Computed values

compound & case & theory & remark & binding energy (positive if bound) relative to interstitial H 6.8 Å into the Si (Fermi level at the VBM of Si0.75Ge0.25) [eV] & binding energy (positive if bound) relative to interstitial H 6.8 Å into the Si (Fermi level at mid-gap of Si0.75Ge0.25) [eV] & binding energy (positive if bound) relative to interstitial H 6.8 Å into the Si (Fermi level at the CBM of Si0.75Ge0.25) [eV] \\
\hline
S on Si's site with added H near the interface of pseudomorphic Si0.75Ge0.25 on Si(001) & distance from interface 1 into the Si: 3.4 Å & HSE06 & one site in one model; not checked against measurements & 1.18 & 1.87 & 1.41 \\